crystal & symmetry & theory & result \\
\hline
NiCaGeN & P4/nmm, #129 & r2SCAN & r2SCAN logarithmically averaged phonon energy ħω_log 21.5 meV; λ$_{ep}$⟨(ħω)²⟩ with the r²SCAN functional 256 meV² \\
TbPtIn5 & P4/mmm & r2SCAN & r2SCAN logarithmically averaged phonon energy ħω_log 9.5 meV; London magnetic penetration depth of the defect-free crystal from r2SCAN 42 nm; ξ$_0$ (clean limit, r2SCAN) 3349 nm; λ$_{ep}$⟨(ħω)²⟩ with the r²SCAN functional 55 meV² \\
Ti2TaSn & Cmcm & r2SCAN & r2SCAN logarithmically averaged phonon energy ħω_log 18.4 meV; London magnetic penetration depth of the defect-free crystal from r2SCAN 78 nm; ξ$_0$ (clean limit, r2SCAN) 213 nm; r2SCAN superconducting gap anisotropy on the Fermi surface 31 %; λ$_{ep}$⟨(ħω)²⟩ with the r²SCAN functional 236 meV² \\
Pd$_3$B & Pnma, #62 & r2SCAN & r2SCAN logarithmically averaged phonon energy ħω_log 17.4 meV; λ$_{ep}$⟨(ħω)²⟩ with the r²SCAN functional 200 meV² \\
Nb$_2$TiC$_2$ & C2/c, #15 & r2SCAN & r2SCAN logarithmically averaged phonon energy ħω_log 19.7 meV; London magnetic penetration depth of the defect-free crystal from r2SCAN 70 nm; ξ$_0$ (clean limit, r2SCAN) 46 nm; r2SCAN superconducting gap anisotropy on the Fermi surface 52 %; λ$_{ep}$⟨(ħω)²⟩ with the r²SCAN functional 788 meV² \\
Ga$_3$ZnTi$_2$ & Cmmm, #65 & r2SCAN & r2SCAN logarithmically averaged phonon energy ħω_log 22.4 meV; λ$_{ep}$⟨(ħω)²⟩ with the r²SCAN functional 165 meV² \\